First-principles data

Task: estimate the r²SCAN+rVV10 result for a rutile cell of 8 TiO2 formula units with substitution of 1 Al for Ti and 1 Cl for O (lowest-energy configuration found, relaxed to zero stress, space group Cm, parent rutile axes with a ≤ b) (remark: not checked against measurements; undoped rutile TiO2 comes out much too soft; includes local shifts around the defects).
Answer: average polar displacement of Ti along a 0.084 Å, mean polar displacement Δ_Ti along b 0.084 Å and average polar displacement of Ti along c 0.056 Å

Task: estimate the r²SCAN+rVV10 result for O adsorbed on clean Ru(10-10), coverage 1.1 nm⁻² (0.92 nm² supercell) (remark: from a provisional projection; its electronic state is in doubt; r2SCAN+rVV10's magnetism here may be an artefact).
Answer: arithmetic mean of the O-Ru ICOHP over added O atoms bonded to 3 Ru -3.34 eV and mean BO(O–Ru) by ICOBI, added O bonded to 3 Ru 0.47

Q: What does TASK on r²SCAN geometries give for the (110) APB in ZnSe (zinc selenide) (space group F-43m) (30 Å between successive planar defects, 2% biaxial in-plane compression, following lateral sliding out of the ideal configuration) (remark: not checked against measurements)?
A: The computed band gap reduction is 1.711 eV, the ΔE_VBM (E_VBM minus that of the perfect crystal) is 0.617 eV and the conduction band offset relative to the perfect crystal (positive upward) is -1.094 eV.

Q: What does r²SCAN+rVV10 give for diethylzinc adsorbed on a full inhibitor layer of (dimethylamino)trimethylsilane (bound by SiMe3(NMe2) → SiC5H14N* + ½ H2; 2.0 per nm²), less one molecule per cell, on clean Mo(110) (surface cell area 1.54 nm²)?
A: The closest Zn···Mo contact, Zn of the molecule to Mo of the surface is 2.57 Å, the z(Zn, precursor) − z(top heavy atom, undisturbed layer) is -2.7 Å and the q_Bader of the adsorbed molecule is -0.51 e.

Task: estimate the ωB97X-D3(BJ) result for gaseous Co(OH)⁺ (quartet, cation of: hydroxocobalt).
Answer: charge on the Co atom from Hirshfeld population analysis (HPA) 1.03 e, Hirshfeld (stockholder) charge of coordinated OH -0.03 e, Hirshfeld spin density on Co 2.65 and Hirshfeld spin density on the hydroxide ligand 0.36

Task: estimate the r²SCAN + Boltzmann transport with electron-phonon scattering result for the Hg-Tl compound Hg3Tl (space group Pm-3m) (remark: this method missed its lab check; the phonons aren't converged).
Answer: electron-phonon resistivity ρ_e-ph at T = 295 K 32.4 μΩ cm and carrier mean free path of the electrons at 295 K, as the ρλ product over the electron-phonon resistivity 4.41 nm

Task: estimate the r2SCAN meta-GGA result for an In atom (bonded to 5 O; to 6 O without the defect; 2.44 Å from the defect) at an O vacancy holding one H (charge +1; as H on metal; the missing O was bonded to 2 In and 1 Ga; nearest metals Ga at 1.9 Å, In at 2.2 Å, In at 2.4 Å, Ga at 3.0 Å and Ga at 3.4 Å) in a-InGaO (In:Ga = 1:2) (remark: not checked against measurements; a learned potential made the glass; without the cell's charged background, about 0.2 eV higher per unit of positive charge; with the core hole its sign may differ).
Answer: In 1s BE shift (initial state only) vs. mean In BE of the defect-free film 0.57 eV and initial-state In 1s core-level binding energy shift relative to the same atom in the defect-free structure 0.28 eV

Q: What does r²SCAN+rVV10 give for the reaction Si-O + NH3 → Si-NH2 + H-O of one molecule with one Si-O bond in carbon-doped oxide (SiCOH) with one CH3 for every three Si (amorphous Si30C10O55H30 model) (for one 1.63 Å Si–O bond chosen for its low-energy transition state, attacked Si coordinated by 4 O, leaving O by 2 Si, Si–O–Si angle 126°) (remark: this method missed its lab check on reaction energies; the glass is a bond-switching model)?
A: The Gibbs free energy of reaction at 25 °C with each gas at 1 bar is 0.76 eV, the Gibbs free energy of reaction at 400 °C with each gas at 1 bar is 1.37 eV and the Gibbs free energy of reaction at 900 °C with each gas at 1 bar is 2.14 eV.

Task: estimate the r²SCAN+rVV10 result for the etch step (*N)2(*NH)SiF + ClF3(g) → (*N)2SiF2 + *NH(ClF2) (ClF3 breaking the Si-N back bond (to *NH)) on β-Si3N4(0001) with 6.0 NH2 and 6.0 NH per nm² (1.50 nm² cell) (remark: not checked against measurements; other bonds change too).
Answer: reaction energy from the separated reactants to the product, at the best site found 1.34 eV

Q: What does rev-vdW-DF2 give for an interstitial Cl atom beneath the CoSi2(111) surface with Si termination (most stable subsurface site at depths of 2.58 to 5.16 Å, 2.0 Cl per nm²) (remark: a whole plane shifted sideways, so it may depend on the slab's size)?
A: The maximum host-atom displacement Δr_max is 0.90 Å and the host-lattice strain energy is 3.95 eV.

Task: estimate the r2SCAN meta-GGA result for the Bi_Hf defect in baddeleyite-type HfO2 (charge +1, atom: Hf with 7 O at 2.04 to 2.28 Å, 3.5 Å from the defect).
Answer: QTAIM atomic charge of Hf in the ground state 2.66 e and Bader charge difference Δq of Hf (defective minus pristine crystal) 0.01 e

Q: What does HSE06 hybrid DFT give for the H_N defect in BN (space group F-43m) (net charge: +1, unpaired electrons: 1) (remark: from a small supercell, whose images affect the defect strongly)?
A: The distance between H and its nearest B neighbour is 1.22 Å, the H–B stretching force constant for the nearest B atom is 12.1 eV/Å², the 2nd shortest H-B interatomic distance around H is 1.93 Å, the H–B stretching force constant for the 2nd nearest B atom is -0.2 eV/Å², the distance from H to each of its 3rd to 4th closest B neighbors is 1.96 Å and the H–B bond-stretching force constant k (3rd–4th closest B atoms) is -0.4 eV/Å².

Task: estimate the rev-vdW-DF2 result for RuF4 adsorbed on Al-terminated RuAl(100) precovered with 11.2 F per nm² (1.07 nm² cell) (remark: this method missed its lab check on clean surfaces; the surface itself rearranges; the layer rearranges into a higher form than its reference, and a lower one may exist).
Answer: adsorption energy E_ads (negative = bound) -4.95 eV and change in adsorbate binding energy from the clean surface (positive = weakened, negative = strengthened) 3.44 eV

Task: estimate the transition-state theory with Eckart tunneling on PW6B95-D3(BJ)//ωB97X-D3(BJ) result for the ligand-exchange pathway from WF6 + SiH2Cl2 to WHF5 + SiHCl2F in the gas phase (remark: not checked against measurements).
Answer: log10 of the high-pressure-limit rate constant (cm³ molecule⁻¹ s⁻¹) at 100 °C -28.1, log10 of the high-pressure-limit rate constant (cm³ molecule⁻¹ s⁻¹) at 200 °C -25.3, log10 of the high-pressure-limit rate constant (cm³ molecule⁻¹ s⁻¹) at 300 °C -23.4 and log10 of the high-pressure-limit rate constant (cm³ molecule⁻¹ s⁻¹) at 400 °C -22.1

Task: estimate the r²SCAN with HSE06 band edges result for the C_i defect in rutile MgF2 (at the chemical-potential limit giving the lowest formation energy, Δμ(C) = 0 eV (elemental reference)) (remark: a lower state may be missing; not checked against measurements).
Answer: defect formation energy ΔH_D,q (q = +1, E_F = E_V) 4.36 eV, defect formation energy ΔH_D,q (q = 0, E_F = E_V) 8.38 eV, defect formation energy ΔH_D,q (q = -1, E_F = E_V) 15.47 eV, defect formation energy ΔH_D,q (q = -2, E_F = E_V) 24.45 eV and ΔH_f (E_F = E_VBM + E_g/2) 8.38 eV

Task: estimate the HISS + transition-state theory with a kT/h prefactor result for non-defect O atom near the interface of a-In3GaZn2O8 with an a-Al2O3 overlayer (4.2 Å into the amorphous In3GaZn2O8 from interface 2, total charge +1, reaction: O-H → H on another O, sought towards the channel's middle) (remark: one path at one site in one model; the products have a lower arrangement; not checked against measurements).
Answer: log10(k_rev/s⁻¹) with zero-point energy correction at 125 °C 7.6 and log10(k_rev/s⁻¹) with zero-point energy correction at 400 °C 10.0